DFT results

Mg2GeSiN4 (space group P21) by r2SCAN -> mean atomic volume 11.1 Å3/atom
ordered Zr0.5Ti0.5O2 (space group P2/c, monoclinic) by LDA -> mean atomic volume 12.4 Å3/atom
Ga3As2Sb(100) surface (space group I-4m2, tetragonal), 6.2 Å film by HSE06 -> electron affinity (EA) 4.63 eV
ScGaN2 (space group P3m1), (11-20) surface, 5.0 Å film by PBEsol -> calculated Eg 1.58 eV